[PBEsol on HSE06 geometries] 4H-CSi, Cl(C)–H(i) pair, 4H, quasi-cubic C site, q = +1, S = 1/2, approx. C1 symmetry: net unpaired spin on all carbon atoms combined = 0.27 electrons, net unpaired spin on all chlorine atoms combined = 0.02 electrons, net unpaired spin on all hydrogen atoms combined = 0.00 electrons, net unpaired spin on all silicon atoms combined = 0.70 electrons